orthorhombic HfV₂N₂ (hafnium vanadium nitride) [No. 71] by PET-OMAD-S (machine-learned potential) -> cell volume per atom 11.4 Å³ per atom
monoclinic PbBr₄ (lead bromide) [No. 15], under 8 GPa by PET-OMat-S+D3(BJ) (machine-learned potential) -> cell volume per atom 25.8 Å³ per atom